{"compound": "dissociation of adsorbed TiNF3 into adsorbed TiF3 and adsorbed N on the N/Ti-terminated (100) surface of TiN", "method": "r²SCAN+rVV10//rev-vdW-DF2", "remark": "the same calculation in rev-vdW-DF2 missed its lab check; the saddle has no imaginary mode on a rigid slab; the top lies below the separated reactants or products", "activation barrier relative to the adsorbed reactant [eV]": 2.98}
{"compound": "free pair of neutral rhenium atoms", "system": "lowest electronic state found, relative to the separated-atom limit", "method": "scalar-relativistic ωB97M-V", "remark": "not checked against measurements; lacks spin-orbit coupling, which matters here", "two-body interaction energy at 1.1 Å separation [eV]": 165.9, "two-body interaction energy at 1.2 Å separation [eV]": 99.15, "two-body interaction energy at 1.3 Å separation [eV]": 58.42, "two-body interaction energy at 1.4 Å separation [eV]": 33.38, "two-body interaction energy at 1.5 Å separation [eV]": 18.19, "two-body interaction energy at 1.6 Å separation [eV]": 9.207}
{"compound": "non-crystalline InGaZnO4", "system": "Zn atom (bonded to 4 O; 2.41 Å from the defect) at an O vacancy holding one H (charge +1; as H on metal; the missing O was bonded to 1 In, 1 Ga and 1 Zn; nearest metals In at 1.9 Å, Ga at 2.3 Å, Zn at 2.4 Å, In at 2.8 Å and In at 3.4 Å)", "method": "r2SCAN", "remark": "not checked against measurements; a learned potential made the glass; without the cell's charged background, about 0.2 eV higher per unit of positive charge; with the core hole its sign may differ", "ΔEB(Zn 1s, initial state) with respect to the pristine-film Zn average [eV]": 0.35, "initial-state contribution to the Zn 1s binding energy shift, referenced to the same atom with no defect present [eV]": 0.50}
{"compound": "bond scission in CHNH* yielding HCN* + H* on Si-terminated HfSi(210) (axes chosen so that b < c < a)", "method": "harmonic transition-state theory on RPBE//rev-vdW-DF2", "log10 of the forward rate constant in s⁻¹ at 200 °C": 0.5, "log10 of the forward rate constant in s⁻¹ at 300 °C": 2.8, "log10 of the forward rate constant in s⁻¹ at 400 °C": 4.5, "common logarithm of the rate constant of the back reaction in s⁻¹ per site, at 300 °C and unit coverages": 4.5}